DFT results

Q: What does r²SCAN give for C15 Al$_{2}$Ca (space group Fd$\bar{3}$m)?
A: The spectral bandwidth of optical hyperbolicity is 0.00 eV, the C* is 12, the CIE 1976 lightness (L*) is 77, the color coordinate a* is 8, the CIELAB b* is -9 and the minimum plasma frequency over polarization directions is 6.01 eV.

Task: estimate the r²SCAN result for ordered CoSb$_{0.5}$As$_{0.5}$ (space group P$\bar{6}$m2).
Answer: spin polarization of the current (negative for minority spin) 0.0 %, lowest plasma frequency ω$_{p}$ along any direction 4.21 eV, largest principal value of the plasma frequency tensor 5.93 eV, ρ × λ 9.2 10⁻¹⁶ Ω m², resistivity–mean free path product along the most favorable axis 7.7 10⁻¹⁶ Ω m² and ρλ along the worst axis 15.1 10⁻¹⁶ Ω m²

Task: estimate the r²SCAN result for PtV$_{7}$ (space group Pm$\bar{3}$).
Answer: spin polarization of the current (negative for minority spin) 0.0 %

Q: What does HSE give for In3AsSe3 (space group Pmm2)?
A: The calculated minimum direct band gap is 1.01 eV.

Task: estimate the r²SCAN result for Ge$_{4}$K$_{2}$Lu$_{3}$Zn$_{6}$ (space group P3m1).
Answer: rms Fermi velocity 3.97 10⁵ m/s and intermediate-to-minimum plasma frequency ratio 2.9

Task: estimate the a calculation of effective masses (r2SCAN on HSE06's structure, without spin-orbit coupling) result for theta-Al$_{2}$O$_{3}$.
Answer: hole effective mass in the lightest direction 2.51 mₑ, highest hole effective mass in any crystal direction 6.22 mₑ, vertical energy spacing from the valence band edge to the next band below 0.76 eV, smallest vertical gap to the next band up among states near the conduction band edge 2.55 eV and closest approach in energy of the top valence band to the next lower band around the VBM 0.62 eV

Q: What does r2SCAN+rVV10 give for AsNiSc (space group F$\bar{4}$3m)?
A: The net magnetic moment μ is 0.00 μ_B/atom.

Task: estimate the Boltzmann equation in PET-MAD, on a structure that the potential relaxed and DFT didn't result for B$_{2}$GaO$_{12}$P$_{3}$ (space group C2) (temperature: 300).
Answer: off-diagonal fraction κ$_{OD}$/κ$_{L}$ at 300 K (phonon Boltzmann transport, MLFF) 3 %, MLIP-BTE ratio of four-phonon to total scattering for heat-conducting modes at T = 300 K 13 % and phonon mean free path at 50% cumulative lattice thermal conductivity at 300 K (BTE, machine-learning potential) 34.0 nm